Calculated properties

Compound & System & Functional & Remark & Lowest-energy charge state over the entire GaAs bandgap [e] \\
\hline
interstitial oxygen near the interface of an Al₂O₃ layer on Ga-terminated GaAs(001) & 2.4 Å into the GaAs from interface 2, the lower cation-terminated (001) face of GaAs against Al2O3, bonded to 1 As + 1 Ga at charge 0, bonded to 4 Ga at charge -2 & HISS & one site in one model; shallow levels aren't counted & 0.00 \\